Simulation summary

With phonons alone in PBEsol, at 300 K, we obtain for KIrAs in P4/nmm an electron MFP at 300 K of 5.3 nm.

With phonons alone in PBEsol, at 300 K, we obtain for NZr6 in R-3 an electron MFP at 300 K of 3.4 nm.

With phonons alone in r²SCAN, at 300 K, we obtain for Lu2RhIr in Fm-3m an electron MFP at 300 K of 50.0 nm.

Calculations on Al3TcTh2 in R-3m with phonons alone in PBEsol, at 300 K yield an electron MFP at 300 K of 5.6 nm.